Simulation summary

clean Si(111)-2×2 with adatoms, band of the wag of SiH2 bonded to C and Si (mixed with the rock of CH3 bonded to Si; Si-C stretch of CH3 bonded to Si; one mode per cell) at the reacting site after the step SiH3CH3(g) → SiH2CH3* + H* (at an adatom and the nearest rest atom (bare Si and bare Si)), A$_{cell}$ = 1.5 nm² | DFT (PBEsol) (remark: the product may have lower forms) | harm. freq.: 641 cm⁻¹
amorphous SiO2 with 1.4 free OH per nm², etch step (*O)3Si(OH) + HF(g) + HF(g) → (*O)2SiF(OH) + *OH + HF(g) (HF breaking the Si-O back bond, with a second HF as the proton's relay), at the Si that starts bonded to O at 1.62, O at 1.64, O at 1.64 and O at 1.66 Å, whose 1.66 Å bond breaks, 1.45 nm² cell | HSE06-D3(BJ)//r2SCAN+rVV10 (remark: one patch of a glass that a learned potential made; one site of one small amorphous model; the surface is metastable, as it has a lower form) | computed HOMO–LUMO gap of the thin slab before the step, including surface states: 6.90 eV | energy of the highest occupied state of the initial slab, referenced to vacuum: -8.95 eV | E$_{LUMO}$ − E$_{vac}$ of the slab before reaction: -2.05 eV
bare TiN(100) surface, MoOF4 adsorbed on a full inhibitor layer of acetylacetone (enol) (bound by Hacac → C5H7O2* + ½ H2; 3.4 per nm²), slab cell with a surface area of 1.78 nm² | rev-vdW-DF2//r2SCAN+rVV10 (remark: not checked against measurements; its electronic state is in doubt; the adsorbed precursor is ionized, so this holds only at about one per cell) | adsorption energy for molecular (undissociated) adsorption, negative if favourable: -1.43 eV
Ta adatom on Al/Ta-terminated D022 Al3Ta(112), unreconstructed surface | DFT (PBEsol) (remark: the same calculation in r2SCAN missed its lab check on pure metals' adatoms; its lowest form is Ta on Al's site plus Al adatom; a lower path may exist) | E$_m$ (∥ [11-1]): 2.12 eV | diffusion activation energy Q = E$_f$ + E$_m$ along [11-1], stoichiometric crystal at 300 °C: 3.83 eV | migration energy in the [11-1] direction referenced to the lowest metastable state on the path: 0.56 eV | migration energy perpendicular to [11-1]: 2.13 eV | total activation energy of diffusion (E$_{form}$ + E$_{mig}$), direction perpendicular to [11-1], stoichiometric crystal at 300 °C: 3.84 eV | energy barrier for migration transverse to [11-1] from the lowest metastable minimum on the path: 0.49 eV
elementary step CH$_2$NH$_2$* → CH$_2$NH* + H* on Si-terminated MoSi$_2$(10-11) (hexagonal phase) | harmonic transition-state theory on RPBE//rev-vdW-DF2 (remark: the surface itself rearranges) | log10 of the forward rate constant in s⁻¹ at 200 °C: 4.6 | log10 of the forward rate constant in s⁻¹ at 300 °C: 6.1 | log10 of the forward rate constant in s⁻¹ at 400 °C: 7.1
a-In–Ga–Zn–O with cation ratio In:Ga:Zn = 2:1:1, O atom (bonded to 3 In and 1 Ga; 3.80 Å from the defect) at an O vacancy holding one H (charge +1; as H on metal; the missing O was bonded to 3 In and 1 Zn; nearest metals In at 1.9 Å, In at 2.2 Å, In at 2.3 Å, Ga at 3.5 Å and Zn at 3.5 Å) | DFT (r2SCAN) (remark: such values missed their lab check; a learned potential made the glass; includes a lasting rearrangement of the glass) | ¹⁷O quadrupole coupling C_Q (eQV_zz/h): -1.28 MHz | electric field gradient asymmetry parameter: 0.80
HCl/hydroxylated m-ZrO$_2$(-111), θ(HCl) = 4.5 nm⁻², bridging OH before adsorption 4.5 nm⁻², A = 1.33 nm² per surface cell | r2SCAN+rVV10 (remark: a rebuilt layer, which a real surface needn't reach) | mean Bader charge per added chlorine atom bonded to 1 Zr: -0.69 e | mean bonded Cl-Zr interatomic distance, added Cl attached to 1 Zr: 2.524 angstrom
wurtzite GaN containing 50 at.% scandium relative to total cations, (0001)-oriented film at +2% biaxial strain, single Ga$_{24}$Sc$_{24}$N$_{48}$ special quasirandom structure | DFT (r2SCAN) (remark: not checked against measurements) | open-circuit LA velocity along c, v$_L$^D: 6.57 km/s
gaseous WO2(NH2)2⁻, doublet, anion of: diamidodioxotungsten | ωB97X-D3(BJ) | W–O distance (center to ligand): 1.748 angstrom | W–N distance (center to ligand): 2.035 angstrom | bond angle ∠(N–W–N): 83 ° | narrowest N–W–O angle: 113 ° | maximum N-W-O angle: 114 ° | bond angle ∠(O–W–O): 114 °
adsorbate-free Cu(111) surface, ordered monolayer of the phosphonic acid C11H25O3P (R-PO(OH)2 → RPO3H* + ½ H2, R = undecyl), 3.64 molecules/nm², 1 per cell | rev-vdW-DF2 (remark: this kind of calculation missed its lab check; such changes were mostly too negative) | change in work function after coating (Δφ): -1.00 eV
dissociation step *Ir(CH$_2$CHCH$_2$)(CO)$_2$ → *Ir(CO)$_2$ + *CH$_2$CHCH$_2$ on the (211) facet of Ir | optB88-vdW//rev-vdW-DF2 (remark: this method puts whole depositions too far uphill) | reaction energy relative to isolated adsorbed species, without coadsorbate interactions: -0.71 eV
a vacancy of Cl in free-standing monolayer ZrNCl (β) | r2SCAN+rVV10 (remark: depends on the cell's size; not checked against measurements) | zero-charge defect formation energy, Cl$_2$ gas reservoir: 3.90 eV
OH adsorbed on GaN(0001), with NH2 on three in four of the top Ga atoms and NH3 on the rest, coverage 0.95 per nm², intact | r2SCAN+rVV10 (remark: the slab has an unscreened polarization field; at best metastable, as a reacted form is lower in r2SCAN+rVV10) | d$_{min}$(O_ads-N_surf): 2.28 angstrom | minimum H-bond length, surface N-H···O (H···acceptor distance): 1.80 angstrom | largest O-H bond length change upon adsorption: -0.007 angstrom
β-ZrF$_4$(-111) slab, reaction Zr(CH3)2* + F* + CH4(g) → Zr(CH3)3* + HF(g) at a top Zr atom (originally bonded to 6 F), A = 1.80 nm² per surface cell | RPBE//r2SCAN+rVV10 (remark: not checked against measurements) | ligand uptake energy (negative = exothermic): 2.87 eV
the aqueous cleavage of the Si-H bond of Si(SiH3)3-H (a cluster model of silicon) by two HF, 3 further explicit waters, etchant at 1 mol/L, its parts already together, direct path with no adduct | ωB97M-V/SMD//B3LYP-D4 (remark: this method missed its lab check) | largest free energy barrier at 25 °C measured from the reactants or any preceding minimum: 101.2 kJ/mol | lg(k/s⁻¹) per bond from Eyring theory at 25 °C and c(preassociated etchant) = 1 mol/L: -4.9
Pd_Mo in Mo(110) (site depth 2.1 Å) | BEEF-vdW on rescaled rev-vdW-DF2 geometries (remark: the same calculation in rev-vdW-DF2 missed its lab check on pure metals) | reaction energy ΔE for host + Pd(s) → Pd-substituted host + Mo(s): 0.94 eV | segregation energy relative to the equivalent site 4.4 Å below the surface (negative if this site is favored): 0.01 eV
shorted FeCAP made of (001)-oriented Pca21 Hf$_{0.5}$Zr$_{0.5}$O$_2$ and Mo(110) electrodes, 8 cation layers thick, ordered alloy, bcc Mo strained to match the film, abrupt interfaces, single domain, polarization relative to cubic fluorite, 1/2 extra O per outermost cation at the top interface, P pointing toward that interface | HSE06 band edges on the r2SCAN+rVV10 line-up (remark: this method missed its lab check) | Schottky barrier for electrons Φ$_{Bn}$ (P away from the contact): 2.02 eV | n-type SBH (polarization into the interface): 1.92 eV | p-type SBH (polarization away from the interface): 3.75 eV | p-type SBH (polarization into the interface): 3.85 eV
wurtzite Al$_{0.67}$Sc$_{0.33}$N containing 16.7 at.% boron relative to total cations, unstressed, one Al$_{24}$Sc$_{16}$B$_8$N$_{48}$ SQS, uniform polarity inversion across the flat-layer hexagonal state | r2SCAN+rVV10 | spontaneous polarization P$_s$ (half the switched charge along c): 102.6 μC/cm² | average displacement of the anions with respect to the cations: 0.927 angstrom | Z* of an anion averaged over its travel: -3.00 e
gaseous MoO2Cl2(OH2), name: aquadichlorodioxomolybdenum | PBE0-D3(BJ)//ωB97X-D3(BJ) (remark: not checked against measurements) | vertical ionisation energy (VIE): 11.24 eV | adiabatic ionization energy: 10.29 eV | VEA: 1.28 eV | AEA (anion consists of loosely bound fragments): 2.71 eV | vertical detachment energy of the anion (weakly bound fragments): 3.48 eV
Ta_5 cluster on an h-BN monolayer, lowest-lying isomer found, unreacted with the support | DFT (PBEsol) (remark: the same calculation in r2SCAN+rVV10 missed its lab check) | E$_b$/n relative to isolated adatoms (positive = attractive): 4.69 eV | energy to remove one atom from the cluster as an isolated adatom: 6.06 eV | formation energy per metal atom (reference: bulk metal): 3.28 eV | average energy per atom needed to remove all atoms of the cluster from the surface to vacuum as free atoms: 5.65 eV | binding energy relative to separate adsorbed clusters of 3 and 2 atoms (positive if bound): 5.74 eV
the aqueous reaction HF + SiH2(NH2)(NHSiH3) → SiH2F(NH2) + SiH3(NH2), undissociated molecules at 1 mol/L in pure water, no explicit solvent | ωB97M-V/C-PCM//B3LYP-D4 (remark: checked against only a few measurements) | free energy of reaction ΔG$_r$ (T = 25 °C): -80.1 kJ/mol
gas-phase dissociative electron attachment e⁻ + Zr(NMe2)4 → Zr(NMe2)3⁻ + NMe2 | PBE0-D3(BJ)//ωB97X-D3(BJ) (remark: not checked against measurements) | 0 K thermochemical limit for the reaction: 3.56 eV
Ba-alloyed SrTiO$_3$ perovskite with 3 Ba on the Sr sublattice per 4 formula units, lowest arrangement found, (111) film at +2% biaxial strain, space group Pm, pseudocubic axes a ≤ b ≤ c | DFT (LDA) (remark: not checked against measurements; for one orientation of the dopants; the cell is polar, so this may be a frozen ferroelectric's response; omits the quantum motion that keeps real SrTiO3 non-polar; includes local shifts around the defects) | ionic dipole moment per unit volume from formal charges: 23.9 μC/cm²
fluorine-terminated rutile SnO$_2$(110) at 9.3 F nm⁻², ligand transfer F* + SiCl4 → Cl* + SiFCl3, which hands Cl to a top Sn atom (originally bonded to 5 O and 1 F), A = 1.29 nm² per surface cell | RPBE//r2SCAN+rVV10 (remark: r2SCAN+rVV10 missed its lab check on barriers; sensitive to the slab's thickness) | activation energy E$_a$, referenced to the adsorbed state: 1.68 eV | apparent activation barrier relative to the separated reactants: 1.97 eV | reverse reaction barrier with the products still adsorbed: 2.26 eV | overall barrier including desorption (largest rise from any state to a later one): 1.97 eV